When orthorhombic Ag2 Bi2 Ca1 (Cmcm) is calculated with DFT (r2SCAN), the ΔH_f is -0.33 eV atom⁻¹.
We ran DFT (r2SCAN) on orthorhombic B2 Pu1 Ru1 (Pnma) and found that its calculated energy band gap is 0.00 eV.